compound & case & theory & Einstein wavenumber ν̃_E in the stiffest direction with the remaining atoms held fixed [cm⁻¹] & middle principal Einstein frequency of the atom with the rest of the lattice held fixed [cm⁻¹] & lowest vibrational wavenumber from the single-atom partial Hessian (all other atoms frozen) [cm⁻¹] \\
\hline
hexagonal GaN & vacancy-P pair (V$_{\mathrm{N}}$–P$_{\mathrm{N}}$), charge +1, C1 symmetry, atom: the defect's P, with 4 Ga as neighbours & DFT-r2SCAN & 441 & 434 & 408 \\